With TPSS, we obtain for Zr2Al (I4/mcm) a N(E) within ~0.2 eV of EF of 1.078 states/eV per atom.